LDA run on AgAuBr3Cl3Cs2 (space group Fmm2) (remark: doubtful: it includes the strain energy of another functional's geometry) finished: energy of mixing from Cs2AgAuCl6 and Cs2AgAuBr6 in the I4/mmm structure = 4.663 meV/atom